DFT results

We ran MACE-MPA-0 (machine-learned potential) on tetragonal HgGaSe₂ (I4̄2m) and found that its lowest optical phonon frequency at Γ (imaginary shown as negative) is -41.46 cm^-1.
When rhombohedral AlCu (R3̄m) is calculated with EAM (force field) (remark: doubtful: it relaxed to a cell whose proportions differ from the given one's by over 8%), the lowest optical phonon frequency at Γ (imaginary shown as negative) is 113.5 cm^-1.
When hexagonal LaHg₂ (P6/mmm) (-2% biaxial strain in the (0001) plane) is calculated with r2SCAN, the lowest optical phonon frequency at Γ (imaginary shown as negative) is 42.40 cm^-1.
When cubic La₂FeTiO₆ (Fm3̄m) is calculated with PBEsol, the lowest optical phonon frequency at Γ (imaginary shown as negative) is -221.0 cm^-1.
We ran rev-vdW-DF2 on Ge2SiC (P-6m2) (at 1.5 GPa) and found that its lowest optical phonon frequency at Γ (imaginary shown as negative) is -208.2 cm^-1.
When FePd (R-3m) is calculated with PET-OMat-S (machine-learned potential), the lowest optical phonon frequency at Γ (imaginary shown as negative) is 109.3 cm^-1.
When wurtzite indium(III) phosphide (P6₃mc) is calculated with r2SCAN, the lowest optical phonon frequency at Γ (imaginary shown as negative) is 53.93 cm^-1.
We ran PBE on tetragonal Si₃Sn (P4̄m2) (+1.6% biaxial strain in the (001) plane, other dimensions held) and found that its lowest optical phonon frequency at Γ (imaginary shown as negative) is 103.1 cm^-1.
We ran SevenNet-0 (machine-learned potential) on orthorhombic ReFe₃Ge₈ (C222) (remark: doubtful: it relaxed to a cell whose proportions differ from the given one's by over 8%) and found that its lowest optical phonon frequency at Γ (imaginary shown as negative) is -92.02 cm^-1.
When trigonal HfZrS₂Se₂ (P3̄m1) (+3% uniaxial strain along [1-100]) is calculated with MACE-MPA-0+D3(BJ) (machine-learned potential), the lowest optical phonon frequency at Γ (imaginary shown as negative) is 21.60 cm^-1.
We ran r2SCAN+rVV10 on orthorhombic lead(II) selenide (Cmcm) and found that its lowest optical phonon frequency at Γ (imaginary shown as negative) is 21.47 cm^-1.
We ran PET-MAD-S 1.6 (machine-learned potential) on tetragonal ZrSi₅N₈ (I4̄) and found that its lowest optical phonon frequency at Γ (imaginary shown as negative) is 89.86 cm^-1.
When tetragonal PtNiGeSi (P4mm) is calculated with PET-OMat-S (machine-learned potential), the lowest optical phonon frequency at Γ (imaginary shown as negative) is 77.94 cm^-1.
When HgCdZn2O4 (P3m1) is calculated with PET-OMat-S (machine-learned potential), the lowest optical phonon frequency at Γ (imaginary shown as negative) is 25.58 cm^-1.
When Cs3BrI2 (P4/mmm) is calculated with PBE, the lowest optical phonon frequency at Γ (imaginary shown as negative) is 19.66 cm^-1.
When cubic Ba₂ZrPbO₆ (Fm3̄m) is calculated with PBE, the lowest optical phonon frequency at Γ (imaginary shown as negative) is -85.13 cm^-1, the one-third of the trace of the high-frequency dielectric tensor is 5.301, the long-wavelength refractive index n∞ averaged over polarisation directions is 2.302 and the optical birefringence (extraordinary minus ordinary) is 0.000.